OH-covered a-SiO2 with 4.1 OH nm⁻², reaction O-H* + O-NbCl4* → (O)2NbCl3* + HCl (later ligand exchange; following O-H* + NbCl5 → O-NbCl4* + HCl; the grafted Nb is bonded to one O and one OH of the surface), cell cross-section 1.45 nm² parallel to the surface by HSE06-D3(BJ)//r2SCAN+rVV10 (remark: r2SCAN+rVV10 missed its lab check on barriers; a higher saddle may lie on the way; one patch of a glass that a learned potential made) => activation barrier 0.58 eV, reverse barrier (from the adsorbed products) 0.17 eV, overall barrier (largest rise from any state to a later one, desorption included) 0.77 eV